## Au5SnAs2 [Immm]
LDA results
remark: doubtful: it includes the strain energy of another functional's geometry
formation energy: 0.08 eV/atom

## ZnHfN2(11-20) surface [P3m1], thickness t = 8.1 Å
r2SCAN+rVV10 results
ionization potential: 4.57 eV

## SnGe9 [Imm2], neutral O interstitial, 30-atom cell
GGA-PBEsol results
remark: doubtful: it relaxed to a cell whose proportions differ from the given one's by over 8%
density of states within about 0.4 eV of the Fermi level: 0.044 states/eV per atom

## In3GaAl3P7 [Cm], neutral In-on-Al antisite (site 2 of 3), 42-atom cell, from the pure elements
LDA results
remark: doubtful: it includes the strain energy of another functional's geometry
formation energy: 0.62 eV

## ZrSnSe4, V_Se^0 defect (site 2 of 3) in a sheet, supercell size: 36 atoms, reference: pure elements
r2SCAN+SOC results
remark: doubtful: it includes the strain energy of another functional's geometry
formation energy: 2.34 eV

## La5NS4 [R-3m], (11-20) surface, 4.0 Å film
HSE results
remark: doubtful: it includes the strain energy of another functional's geometry
surface energy: 0.95 J/m2

## Sc2Pt4AlGe [Amm2], (010) surface, 5.3 Å film
r2SCAN+SOC results
work function: 4.13 eV

## Y3Pt2Ni [P21/m]
r2SCAN+SOC results
density of states within about 0.4 eV of the Fermi level: 0.617 states/eV per atom

## Mg2ZnO3(100) surface [Cmc21], thickness t = 9.8 Å
HSEsol results
theoretical smallest direct gap: 4.053 eV

## Ta2CoAl3 [R-3m], V_Ta^0 defect, 24-atom simulation cell
N12 results
density of states within about 0.4 eV of the Fermi level: 0.759 states/eV per atom

## RbNaPb2As2(11-20) surface [P3m1], thickness t = 10.7 Å
GGA-PBEsol results
electron affinity: 3.14 eV

## Ag4TeO5(100) surface [I4/m], thickness t = 12.4 Å
GAM results
density of states within about 0.2 eV of the Fermi level: 0.497 states/eV per atom

## MgZr3Pt2PdAl2 [Cm], neutral Mg-on-Pt antisite, 27-atom cell
GGA-PBEsol results
density of states within about 0.4 eV of the Fermi level: 0.562 states/eV per atom

## SrMg2Ti2O7 [Imm2], Sr_i^0 defect, supercell size: 24 atoms, reference: pure elements
GGA-PBEsol results
remark: doubtful
formation energy: 3.57 eV

## Al8As3Sb5 [Pm], As_Sb^0 defect (site 1 of 4), supercell size: 64 atoms, reference: pure elements
PET-OMat-S (machine-learned potential) results
formation energy: -0.64 eV

## LuPdAl [P-62m], (10-10) surface, 12.4 Å film
r²SCAN results
surface energy: 1.68 J/m2

## CsSrSbBr6 [P312]
r²SCAN results
lattice constant a: 7.650 Å
lattice constant c: 7.896 Å
density: 3.410 g/cm³
mean distance to the nearest neighbour: 2.939 Å
shortest distance between two atoms: 2.823 Å

## α-Li3Sb
r2SCANh results
theoretical widest gap near the Fermi level: 1.265 eV
theoretical gap between filled and empty levels: 1.265 eV
expt.: band gap 1.0 eV (α, Na3As type, thermal gap, approximate)

## Zr2InAl [P4/mmm], Al_In^0 defect, 32-atom simulation cell
r2SCAN+D3(BJ) results
remark: doubtful: the average over energy may be far from the value at the Fermi level itself, and can even change the other way
density of states within about 0.4 eV of the Fermi level: 0.623 states/eV per atom

## Sc4C2SbTe(11-20) surface [P-6m2], thickness t = 3.4 Å
HSE results
remark: doubtful
density of states within about 0.2 eV of the Fermi level: 0.073 states/eV per atom

## YbPb(110) surface [P4/mmm], thickness t = 7.5 Å
MVS results
remark: 4f levels left out
theoretical band gap: 0.00 eV

## Si2C [P2/m], V_C^0 defect (next to 1 C), supercell of 24 atoms, under silicon-rich conditions
PET-OMat-S (machine-learned potential) results
formation energy: 2.86 eV

## NiPdAuZn [Pmmm]
GGA-PBEsol results
magnetic moment: 0.06 μB/atom

## CrP4(001) surface [C2/c], thickness t = 10.6 Å
r²SCAN results
remark: doubtful
theoretical band gap: 0.00 eV

## V2Ti2O7 [C2/m]
PET-OMat-S (machine-learned potential) results
volume: 12.7 Å³/atom

## MgZrIrAl [F-43m], (110) surface, 9.0 Å film
LDA results
work function: 3.81 eV

## TeSO4 [Ima2]
GGA-PBEsol results
formation energy: -1.15 eV/atom

## PbCd3SeS3 [Cm]
optB86b-vdW results
remark: doubtful: it includes the strain energy of another functional's geometry
formation energy: -0.58 eV/atom

## Y5ScPt6 [C2/m], V_Pt^0 defect (next to 6 Pt, 1 Sc and 7 Y), 24-atom simulation cell
vdW-DF-C09 results
density of states within about 0.4 eV of the Fermi level: 0.615 states/eV per atom

## RuSn4 [Ccce]
GGA-PBEsol results
remark: doubtful
density of states within about 0.2 eV of the Fermi level: 0.546 states/eV per atom

## CdHfO3 [R-3]
r²SCAN results
median energy of the optical transitions: 8.881 eV

## Y5ScCu4 [P4/mmm]
r²SCAN results
formation energy: -0.17 eV/atom